Relaxed structures from a DFT study of Ag on Si's site at the 90° Shockley partial in Si (Fd-3m)

They can include metastable forms and reference structures, such as a clean host or a free molecule. Learned potentials proposed many of the starting structures, and made any amorphous part.

The defect in the dipole's cell (AgSi575, charge -1), relaxed in r2SCAN:
576
Lattice="18.8602 -18.9094 0.0129 21.0645 18.9094 -0.0214 0 0 15.3992" pbc="T T T"
Si 19.634 -16.148 0.023
Si 21.823 -15.351 0.023
Si 15.079 -12.969 0.022
Si 21.733 -12.995 0.015
Si 17.298 -12.184 0.02
Si 23.917 -12.171 0.012
Si 10.55 -9.861 0.019
Si 17.268 -9.823 0.014
Si 23.89 -9.831 0.006
Si 19.492 -9.044 0.012
Si 19.524 -6.685 0.01
Si 28.319 -5.974 0.014
Si 8.255 -5.882 0.013
Si 15.071 -5.892 0.006
Si 21.751 -5.899 0.005
Si 28.354 -3.64 0.005
Si 8.18 -3.509 0.003
Si 15.17 -3.527 0.004
Si 21.861 -3.54 0.004
Si 3.668 -2.758 0.027
Si 17.446 -2.753 0.002
Si 17.747 -0.405 0.01
Si 36.583 -0.376 0.03
Si 1.076 0.398 0.039
Si 20.267 2.749 0.003
Si 7.338 2.788 0.004
Si 13.747 2.894 0.016
Si 29.353 3.424 0.038
Si 22.518 3.543 0
Si 15.957 3.605 0.006
Si 36.232 3.583 0.008
Si 29.372 5.824 0.018
Si 16.017 5.94 0.009
Si 22.621 5.903 0.002
Si 31.616 6.648 0.005
Si 18.226 6.714 0.004
Si 24.867 6.676 0.003
Si 24.892 9.045 0.005
Si 11.64 9.056 -0.011
Si 18.242 9.061 0.011
Si 13.845 9.824 0.024
Si 27.128 9.827 0.015
Si 20.45 9.855 0.003
Si 20.409 12.213 0.008
Si 27.099 12.204 0.005
Si 15.989 12.992 0.021
Si 22.62 12.998 0.003
Si 22.522 15.357 0.006
Si 18.04 16.169 0.03
Si 34.73 -3.567 0.086
Si 30.553 -2.928 0.122
Si 3.341 -0.398 0.086
Si 7.628 0.426 0.075
Si 13.814 12.155 0.06
Si 13.351 0.612 0.262
Si 31.164 -0.71 0.456
Si 11.137 0.615 1.256
Si 11.718 -3.422 1.808
Si 27.705 -0.453 1.847
Ag 33.184 -0.496 1.804
Si 10.58 2.865 1.761
Si 16.319 -16.135 1.949
Si 18.521 -15.341 1.949
Si 18.423 -12.983 1.941
Si 25.017 -12.97 1.924
Si 13.904 -12.238 1.946
Si 20.63 -12.196 1.939
Si 13.897 -9.851 1.934
Si 20.598 -9.839 1.934
Si 27.173 -9.84 1.905
Si 16.136 -9.053 1.941
Si 29.388 -9.125 1.925
Si 9.431 -9.037 1.945
Si 22.806 -9.043 1.933
Si 29.374 -6.815 1.929
Si 16.17 -6.678 1.942
Si 22.837 -6.692 1.929
Si 9.432 -6.633 1.933
Si 18.417 -5.902 1.936
Si 25.053 -5.914 1.92
Si 11.685 -5.82 1.871
Si 25.151 -3.56 1.918
Si 18.524 -3.539 1.937
Si 27.374 -2.804 1.941
Si 14.058 -2.699 1.908
Si 20.776 -2.749 1.925
Si 21.061 -0.398 1.907
Si 23.338 0.388 1.851
Si 37.693 0.411 1.931
Si 23.633 2.739 1.911
Si 4.069 2.756 1.938
Si 16.971 2.756 1.935
Si 32.769 3.407 1.939
Si 19.198 3.548 1.93
Si 25.928 3.484 1.903
Si 6.221 3.599 1.908
Si 12.714 3.728 1.921
Si 32.731 5.815 1.934
Si 19.298 5.904 1.929
Si 25.996 5.863 1.915
Si 12.735 6.035 1.93
Si 14.95 6.739 1.934
Si 21.523 6.7 1.926
Si 8.333 6.751 1.862
Si 28.268 9.027 1.937
Si 14.951 9.066 1.946
Si 21.552 9.06 1.929
Si 23.778 9.847 1.927
Si 17.147 9.857 1.933
Si 17.102 12.201 1.939
Si 23.748 12.213 1.93
Si 19.294 13.002 1.932
Si 25.972 13.009 1.93
Si 19.187 15.356 1.93
Si 21.379 16.148 1.927
Si 21.065 18.508 1.927
Si 31.555 -6.048 2.017
Si 4.825 -3.534 1.955
Si 7.05 -2.706 1.96
Si 14.533 -0.372 2.008
Si 4.472 0.411 2.007
Si 16.752 0.402 1.958
Si 30.435 2.62 2.006
Si 28.258 6.626 1.955
Si 31.528 -3.739 2.076
Si 33.644 -2.877 2.064
Si 6.787 -0.34 2.11
Si 29.958 0.282 2.252
Si 11.234 -0.342 3.465
Si 34.418 0.335 3.724
Si 26.57 0.357 3.731
Si 9.468 3.678 3.697
Si 26.085 -9.078 3.838
Si 12.776 -9.024 3.85
Si 26.088 -6.751 3.848
Si 12.792 -6.626 3.827
Si 21.857 -3.546 3.845
Si 24.086 -2.759 3.836
Si 10.656 -2.647 3.755
Si 24.336 -0.406 3.8
Si 34.028 2.687 3.839
Si 13.688 2.782 3.827
Si 22.532 3.54 3.836
Si 36.224 3.55 3.846
Si 22.632 5.905 3.844
Si 9.449 6.001 3.764
Si 24.88 6.681 3.838
Si 24.909 9.059 3.845
Si 27.142 12.253 3.85
Si 19.642 -16.145 3.875
Si 21.828 -15.344 3.875
Si 15.077 -12.997 3.862
Si 21.732 -12.993 3.865
Si 17.296 -12.201 3.866
Si 23.923 -12.199 3.859
Si 10.547 -9.863 3.867
Si 23.887 -9.856 3.855
Si 17.268 -9.838 3.861
Si 19.492 -9.053 3.858
Si 19.526 -6.694 3.855
Si 28.302 -6.056 3.851
Si 15.055 -5.865 3.864
Si 21.75 -5.901 3.852
Si 8.318 -5.801 3.866
Si 28.323 -3.75 3.862
Si 34.8 -3.641 3.91
Si 15.129 -3.489 3.869
Si 8.305 -3.386 3.858
Si 3.645 -2.766 3.871
Si 17.424 -2.74 3.863
Si 3.325 -0.405 3.876
Si 17.73 -0.391 3.917
Si 36.656 -0.403 3.86
Si 1.091 0.404 3.854
Si 13.433 0.425 3.9
Si 20.003 0.398 3.863
Si 20.279 2.75 3.85
Si 27.011 2.691 3.857
Si 7.293 2.889 3.859
Si 29.352 3.401 3.949
Si 15.905 3.554 3.855
Si 29.369 5.808 3.903
Si 15.994 5.905 3.858
Si 31.613 6.646 3.857
Si 18.209 6.691 3.852
Si 11.642 6.766 3.853
Si 18.233 9.042 3.854
Si 11.635 9.083 3.858
Si 13.853 9.812 3.879
Si 20.441 9.843 3.854
Si 27.149 9.859 3.853
Si 13.835 12.132 3.904
Si 20.402 12.2 3.854
Si 16.021 12.939 3.892
Si 22.611 12.988 3.853
Si 22.507 15.345 3.851
Si 18.089 16.143 3.862
Si 30.458 -2.906 4.011
Si 7.701 0.599 4.127
Si 29.957 -0.643 4.49
Si 9.905 0.604 5.127
Si 27.731 -0.616 5.493
Si 10.445 2.847 5.63
Si 11.707 -3.431 5.741
Si 33.483 -0.421 5.707
Si 23.323 0.401 5.746
Si 8.356 6.743 5.714
Si 16.31 -16.15 5.798
Si 18.513 -15.35 5.802
Si 18.417 -12.992 5.794
Si 25.022 -12.947 5.797
Si 13.943 -12.202 5.785
Si 20.624 -12.204 5.792
Si 13.915 -9.827 5.772
Si 20.589 -9.849 5.787
Si 27.194 -9.833 5.758
Si 22.796 -9.059 5.779
Si 29.399 -9.071 5.793
Si 9.427 -9.041 5.791
Si 16.151 -9.043 5.783
Si 16.181 -6.677 5.778
Si 22.818 -6.712 5.779
Si 29.399 -6.749 5.798
Si 9.429 -6.64 5.789
Si 31.604 -6.006 5.84
Si 18.427 -5.902 5.779
Si 25.028 -5.942 5.771
Si 11.678 -5.827 5.765
Si 4.81 -3.551 5.787
Si 25.092 -3.605 5.771
Si 18.536 -3.544 5.775
Si 27.301 -2.894 5.758
Si 33.715 -2.791 5.809
Si 7.02 -2.708 5.775
Si 14.017 -2.693 5.817
Si 20.787 -2.749 5.771
Si 21.079 -0.4 5.776
Si 4.312 0.407 5.829
Si 16.595 0.408 5.841
Si 37.756 0.406 5.764
Si 16.959 2.75 5.781
Si 4.076 2.772 5.788
Si 23.612 2.752 5.769
Si 19.194 3.541 5.772
Si 25.889 3.52 5.761
Si 32.874 3.507 5.774
Si 6.234 3.627 5.803
Si 12.66 3.579 5.755
Si 12.704 5.923 5.762
Si 19.297 5.901 5.776
Si 25.979 5.889 5.771
Si 32.787 5.882 5.775
Si 14.916 6.69 5.785
Si 21.525 6.69 5.771
Si 28.236 6.657 5.797
Si 14.936 9.029 5.8
Si 28.258 9.046 5.783
Si 21.552 9.051 5.776
Si 17.146 9.805 5.79
Si 23.778 9.834 5.773
Si 17.12 12.141 5.796
Si 23.743 12.2 5.774
Si 19.301 12.984 5.786
Si 25.965 12.994 5.773
Si 19.205 15.341 5.78
Si 21.396 16.144 5.783
Si 21.137 18.513 5.781
Si 31.589 -3.683 5.887
Si 6.521 -0.374 5.886
Si 14.27 -0.333 5.945
Si 30.654 2.665 5.866
Si 31.281 0.358 6.129
Si 9.809 -0.373 7.314
Si 26.779 0.327 7.502
Si 10.403 -2.68 7.599
Si 24.457 -0.41 7.62
Si 34.523 0.367 7.623
Si 9.464 3.672 7.589
Si 9.442 5.994 7.641
Si 19.645 -16.147 7.728
Si 21.831 -15.346 7.726
Si 15.072 -12.993 7.718
Si 21.739 -12.989 7.717
Si 17.293 -12.199 7.72
Si 23.924 -12.162 7.713
Si 10.547 -9.859 7.716
Si 17.262 -9.834 7.714
Si 23.899 -9.82 7.707
Si 12.784 -9.047 7.698
Si 19.487 -9.05 7.711
Si 26.106 -9.041 7.683
Si 12.813 -6.662 7.676
Si 19.519 -6.689 7.71
Si 26.128 -6.701 7.695
Si 8.252 -5.878 7.712
Si 15.069 -5.892 7.705
Si 21.746 -5.901 7.704
Si 28.34 -5.936 7.716
Si 28.386 -3.591 7.718
Si 34.804 -3.633 7.712
Si 8.177 -3.506 7.703
Si 15.169 -3.527 7.702
Si 21.853 -3.541 7.702
Si 3.673 -2.759 7.73
Si 17.444 -2.753 7.7
Si 24.087 -2.752 7.691
Si 17.748 -0.405 7.707
Si 36.734 -0.407 7.693
Si 19.989 0.399 7.683
Si 20.267 2.75 7.7
Si 27.034 2.688 7.651
Si 34.02 2.704 7.711
Si 7.338 2.789 7.704
Si 13.748 2.892 7.716
Si 29.345 3.426 7.721
Si 22.518 3.543 7.695
Si 15.958 3.602 7.705
Si 36.228 3.551 7.71
Si 29.367 5.826 7.71
Si 16.019 5.936 7.709
Si 22.62 5.903 7.7
Si 31.612 6.649 7.694
Si 11.647 6.735 7.682
Si 18.23 6.707 7.708
Si 24.865 6.676 7.699
Si 24.89 9.045 7.703
Si 11.644 9.056 7.688
Si 18.248 9.051 7.718
Si 13.85 9.82 7.725
Si 20.455 9.848 7.705
Si 27.126 9.828 7.711
Si 20.417 12.204 7.709
Si 27.096 12.205 7.704
Si 16.02 12.94 7.705
Si 22.626 12.993 7.705
Si 22.529 15.352 7.707
Si 18.101 16.135 7.707
Si 30.6 -2.862 7.839
Si 3.36 -0.397 7.799
Si 1.106 0.402 7.76
Si 7.623 0.426 7.778
Si 13.827 12.152 7.755
Si 13.352 0.611 7.962
Si 31.147 -0.615 8.316
Si 11.137 0.614 8.955
Si 33.334 -0.607 9.363
Si 11.718 -3.421 9.507
Si 27.602 -0.429 9.546
Si 23.324 0.39 9.548
Si 10.581 2.865 9.46
Si 18.422 -12.986 9.642
Si 25.024 -12.962 9.624
Si 13.896 -12.25 9.639
Si 20.629 -12.197 9.639
Si 13.891 -9.858 9.63
Si 20.597 -9.841 9.633
Si 27.187 -9.824 9.604
Si 16.131 -9.059 9.64
Si 29.405 -9.101 9.622
Si 9.427 -9.031 9.638
Si 22.805 -9.043 9.633
Si 29.4 -6.782 9.626
Si 16.166 -6.683 9.64
Si 22.834 -6.692 9.628
Si 9.43 -6.629 9.63
Si 18.413 -5.905 9.635
Si 25.049 -5.911 9.619
Si 11.685 -5.819 9.569
Si 25.14 -3.559 9.616
Si 18.518 -3.541 9.636
Si 27.357 -2.789 9.641
Si 14.058 -2.698 9.607
Si 20.769 -2.75 9.623
Si 21.052 -0.398 9.604
Si 37.711 0.405 9.644
Si 23.627 2.74 9.609
Si 4.075 2.76 9.642
Si 16.974 2.755 9.635
Si 32.735 3.39 9.622
Si 19.201 3.546 9.632
Si 25.921 3.487 9.601
Si 6.227 3.605 9.609
Si 12.715 3.727 9.62
Si 32.719 5.806 9.617
Si 19.3 5.901 9.634
Si 25.991 5.866 9.613
Si 12.737 6.033 9.629
Si 28.252 6.631 9.648
Si 14.953 6.734 9.633
Si 21.525 6.698 9.629
Si 8.342 6.764 9.561
Si 28.265 9.031 9.633
Si 14.955 9.061 9.645
Si 21.552 9.059 9.635
Si 23.778 9.845 9.63
Si 17.151 9.852 9.639
Si 17.11 12.197 9.648
Si 23.747 12.211 9.635
Si 19.303 12.992 9.636
Si 25.972 13.007 9.633
Si 19.2 15.343 9.636
Si 21.387 16.144 9.631
Si 21.081 18.505 9.643
Si 16.323 -16.143 9.651
Si 18.523 -15.343 9.652
Si 31.593 -6.018 9.715
Si 4.823 -3.535 9.661
Si 33.745 -2.894 9.655
Si 7.049 -2.706 9.664
Si 14.536 -0.372 9.708
Si 4.476 0.413 9.722
Si 16.756 0.401 9.657
Si 30.385 2.646 9.71
Si 31.574 -3.694 9.775
Si 6.789 -0.34 9.818
Si 29.799 0.335 9.954
Si 11.236 -0.342 11.164
Si 34.242 0.341 11.366
Si 9.47 3.679 11.396
Si 26.087 -9.075 11.535
Si 12.775 -9.025 11.546
Si 26.09 -6.748 11.543
Si 12.791 -6.626 11.525
Si 28.304 -6.05 11.545
Si 28.327 -3.743 11.546
Si 21.848 -3.549 11.543
Si 24.073 -2.76 11.535
Si 10.657 -2.647 11.456
Si 24.299 -0.405 11.509
Si 36.551 -0.406 11.506
Si 26.516 0.365 11.45
Si 33.982 2.708 11.522
Si 13.689 2.781 11.527
Si 22.533 3.539 11.54
Si 36.205 3.537 11.541
Si 22.633 5.903 11.547
Si 9.451 6.003 11.463
Si 24.881 6.68 11.541
Si 31.603 6.654 11.543
Si 11.644 6.768 11.55
Si 24.91 9.057 11.548
Si 19.642 -16.146 11.579
Si 21.828 -15.345 11.576
Si 15.062 -13.006 11.561
Si 21.731 -12.994 11.565
Si 17.285 -12.21 11.564
Si 23.924 -12.198 11.558
Si 10.543 -9.857 11.557
Si 23.888 -9.855 11.553
Si 17.261 -9.846 11.559
Si 19.486 -9.059 11.557
Si 19.52 -6.699 11.554
Si 15.054 -5.865 11.563
Si 21.743 -5.905 11.551
Si 8.319 -5.802 11.567
Si 34.795 -3.592 11.626
Si 15.129 -3.489 11.569
Si 8.306 -3.387 11.559
Si 3.639 -2.767 11.578
Si 17.424 -2.74 11.564
Si 3.316 -0.406 11.589
Si 17.732 -0.392 11.619
Si 1.076 0.401 11.579
Si 13.435 0.425 11.6
Si 20.006 0.396 11.568
Si 20.28 2.748 11.553
Si 26.989 2.696 11.562
Si 7.297 2.89 11.559
Si 15.907 3.553 11.555
Si 29.356 5.827 11.602
Si 15.995 5.904 11.559
Si 18.209 6.694 11.557
Si 18.231 9.047 11.564
Si 11.639 9.087 11.555
Si 13.857 9.809 11.575
Si 20.439 9.845 11.56
Si 27.15 9.858 11.555
Si 13.84 12.129 11.604
Si 20.397 12.204 11.568
Si 27.142 12.251 11.551
Si 16.01 12.971 11.582
Si 22.608 12.988 11.558
Si 22.499 15.346 11.562
Si 18.091 16.154 11.558
Si 30.462 -2.887 11.703
Si 29.323 3.428 11.656
Si 7.706 0.6 11.829
Si 29.892 -0.63 12.139
Si 9.91 0.606 12.827
Si 27.703 -0.629 13.187
Si 10.448 2.849 13.329
Si 11.709 -3.432 13.441
Si 27.291 -2.91 13.449
Si 33.394 -0.385 13.399
Si 8.355 6.742 13.412
Si 16.286 -16.148 13.497
Si 18.498 -15.357 13.497
Si 18.408 -12.996 13.493
Si 25.021 -12.949 13.496
Si 13.939 -12.198 13.485
Si 20.617 -12.209 13.49
Si 20.584 -9.853 13.485
Si 13.914 -9.824 13.47
Si 27.192 -9.836 13.456
Si 22.791 -9.064 13.477
Si 29.398 -9.074 13.489
Si 9.429 -9.044 13.49
Si 16.15 -9.042 13.482
Si 29.395 -6.754 13.493
Si 16.181 -6.676 13.477
Si 22.813 -6.717 13.476
Si 9.431 -6.643 13.488
Si 25.023 -5.95 13.468
Si 31.601 -6.015 13.532
Si 18.427 -5.902 13.479
Si 11.679 -5.828 13.465
Si 4.81 -3.552 13.488
Si 25.083 -3.614 13.463
Si 18.536 -3.544 13.476
Si 33.682 -2.753 13.532
Si 7.021 -2.709 13.475
Si 14.018 -2.693 13.517
Si 20.788 -2.75 13.474
Si 21.078 -0.401 13.486
Si 4.316 0.407 13.531
Si 16.596 0.408 13.543
Si 23.321 0.4 13.466
Si 37.624 0.395 13.467
Si 16.96 2.75 13.483
Si 4.077 2.771 13.487
Si 23.611 2.751 13.475
Si 19.195 3.54 13.474
Si 25.887 3.521 13.474
Si 32.844 3.547 13.46
Si 6.234 3.626 13.502
Si 12.661 3.581 13.453
Si 12.705 5.926 13.461
Si 19.297 5.9 13.478
Si 25.979 5.889 13.476
Si 32.773 5.908 13.461
Si 14.917 6.694 13.484
Si 21.525 6.69 13.473
Si 28.235 6.661 13.506
Si 14.934 9.033 13.501
Si 28.259 9.048 13.487
Si 21.552 9.052 13.479
Si 17.135 9.834 13.49
Si 23.778 9.834 13.475
Si 17.095 12.182 13.506
Si 23.743 12.2 13.476
Si 19.283 13.005 13.491
Si 25.966 12.993 13.475
Si 19.172 15.367 13.505
Si 21.372 16.151 13.49
Si 21.054 18.512 13.477
Si 31.576 -3.697 13.576
Si 6.524 -0.375 13.587
Si 14.271 -0.333 13.646
Si 30.629 2.689 13.559
Si 31.193 0.373 13.756
Si 9.813 -0.374 15.012
Si 26.817 0.317 15.22
Si 10.405 -2.681 15.298
Si 24.482 -0.413 15.331
Si 34.366 0.499 15.314
Si 9.464 3.671 15.288
Si 9.44 5.993 15.34
Si 26.095 -9.058 15.381
Si 12.786 -9.047 15.399
Si 12.814 -6.662 15.376
Si 26.111 -6.723 15.392
Si 24.097 -2.754 15.391
Si 19.988 0.399 15.389
Si 27.045 2.683 15.357
Si 34.012 2.804 15.384
Si 11.645 6.735 15.38
